Q: What does BEEF-vdW on rescaled rev-vdW-DF2 geometries give for the Al-terminated NiAl(100) slab with one N atom substituted for Al in its uppermost atomic plane (N relaxes off the site) (remark: the same calculation in rev-vdW-DF2 missed its lab check on pure metals; metastable, as the impurity lies over 1 eV lower away from the site; reference state: run without spin, though it may be magnetic)?
A: The segregation energy ΔE_seg referenced to a like site 5.7 Å beneath the surface (negative values favour this site) is -1.78 eV.

Q: What does r2SCAN on PBEsol geometries give for oxygen interstitial at a screw dislocation with Burgers vector b = 1/2⟨111⟩ in Ta (space group Im-3m, No. 229) (Burgers vector 1/2⟨111⟩, line along ⟨111⟩, one defect per 8.5 Å of line) (remark: this method missed its lab check; may be wrong, to judge by measurements)?
A: The dislocation binding energy E_b (E_b > 0 means attraction) is 0.27 eV.